{"formula": "zinc aluminum oxide glass (Al/(Zn+Al) = 0.29)", "xc": "r2SCAN+rVV10", "remark": "a learned potential made the glass", "density [g/cm³]": 4.729, "Young's modulus [GPa]": 99.6, "cation coordination number (mean)": 4.20, "mean bond distance [Å]": 1.926, "formation energy [eV/atom]": -2.11}
{"formula": "titanium yttrium oxide glass (Y/(Ti+Y) = 0.5)", "xc": "r2SCAN+rVV10", "remark": "a learned potential made the glass", "density [g/cm³]": 4.638, "Young's modulus [GPa]": 117, "cation coordination number (mean)": 6.21, "mean bond distance [Å]": 2.149, "formation energy [eV/atom]": -3.62}
{"formula": "silicon aluminum boron oxide glass (Al/(Si+Al+B) = 0.43, B/(Si+Al+B) = 0.06)", "xc": "r2SCAN+rVV10", "remark": "a learned potential made the glass", "density [g/cm³]": 2.448, "Young's modulus [GPa]": 80.4, "cation coordination number (mean)": 4.01, "mean bond distance [Å]": 1.677, "formation energy [eV/atom]": -3.00}
{"formula": "tantalum aluminum oxide glass (Ta0.9Al0.1O2.4)", "xc": "r2SCAN+rVV10", "remark": "a learned potential made the glass", "density [g/cm³]": 7.099, "Young's modulus [GPa]": 94.0, "cation coordination number (mean)": 5.52, "mean bond distance [Å]": 1.944, "formation energy [eV/atom]": -3.03}
{"formula": "amorphous Si87Sr13 oxynitride with 67% N", "xc": "r2SCAN+rVV10", "remark": "a learned potential made the glass", "density [g/cm³]": 3.098, "Young's modulus [GPa]": 144, "cation coordination number (mean)": 4.39, "mean bond distance [Å]": 1.931, "formation energy [eV/atom]": -1.69}
{"formula": "Se-Te-Sb glass (44 at.% Te and 10 at.% Sb, balance Se)", "xc": "r2SCAN+rVV10", "remark": "a learned potential made the glass", "density [g/cm³]": 5.255, "Young's modulus [GPa]": 17.7, "mean bond distance [Å]": 2.655, "formation energy [eV/atom]": 0.0437}
{"formula": "amorphous Co74B19P7", "xc": "r2SCAN meta-GGA", "remark": "a learned potential made the glass", "density [g/cm³]": 8.093, "average coordination number": 12.0, "mean bond distance [Å]": 2.398, "formation energy [eV/atom]": -0.0276}
{"formula": "Te-Si-Ge glass (16 at.% Si and 5 at.% Ge, balance Te)", "xc": "a learned potential", "density [g/cm³]": 4.966, "number density (ρN) [atoms/nm³]": 27.46, "average coordination number": 2.544}
{"formula": "SiZrON glass (32.4 at.% Si, 1.7 at.% Zr, 61.3 at.% O and 4.6 at.% N)", "xc": "r2SCAN+rVV10", "remark": "a learned potential made the glass", "density [g/cm³]": 2.474, "Young's modulus [GPa]": 83.3, "cation coordination number (mean)": 4.05, "mean bond distance [Å]": 1.654, "formation energy [eV/atom]": -2.84}
{"formula": "amorphous Sb48Te29Se23", "xc": "r2SCAN+rVV10", "remark": "a learned potential made the glass", "density [g/cm³]": 5.712, "Young's modulus [GPa]": 22.3, "average coordination number": 2.67, "mean bond distance [Å]": 2.812, "formation energy [eV/atom]": -0.0553}
{"formula": "HfBaAlON glass (23.9 at.% Hf, 13.9 at.% Ba, 2 at.% Al, 51.2 at.% O and 9 at.% N)", "xc": "r2SCAN+rVV10", "remark": "a learned potential made the glass", "density [g/cm³]": 7.308, "Young's modulus [GPa]": 82.5, "cation coordination number (mean)": 5.99, "mean bond distance [Å]": 2.357, "formation energy [eV/atom]": -3.21}
{"formula": "Co-Nb-B glass (16 at.% Nb and 13 at.% B, balance Co)", "xc": "r2SCAN meta-GGA", "remark": "a learned potential made the glass", "density [g/cm³]": 8.581, "average coordination number": 12.2, "mean bond distance [Å]": 2.517, "formation energy [eV/atom]": 0.0219}
{"formula": "amorphous Zr65La35 oxide", "xc": "r2SCAN+rVV10", "remark": "a learned potential made the glass", "density [g/cm³]": 5.799, "Young's modulus [GPa]": 122, "cation coordination number (mean)": 6.68, "mean bond distance [Å]": 2.269, "formation energy [eV/atom]": -3.72}
{"formula": "tantalum titanium oxide glass (Ti/(Ta+Ti) = 0.28)", "xc": "r2SCAN+rVV10", "remark": "a learned potential made the glass", "density [g/cm³]": 6.700, "Young's modulus [GPa]": 95.0, "cation coordination number (mean)": 5.56, "mean bond distance [Å]": 1.946, "formation energy [eV/atom]": -3.08}
{"formula": "Te-Se-Ge glass (24 at.% Se and 21 at.% Ge, balance Te)", "xc": "r2SCAN+rVV10", "remark": "a learned potential made the glass", "density [g/cm³]": 5.059, "Young's modulus [GPa]": 17.6, "average coordination number": 2.46, "mean bond distance [Å]": 2.589, "formation energy [eV/atom]": -0.00934}
{"formula": "Te-Se-Ge glass (19 at.% Se and 17 at.% Ge, balance Te)", "xc": "r2SCAN+rVV10", "remark": "a learned potential made the glass", "density [g/cm³]": 5.234, "Young's modulus [GPa]": 19.5, "average coordination number": 2.42, "mean bond distance [Å]": 2.640, "formation energy [eV/atom]": 0.0185}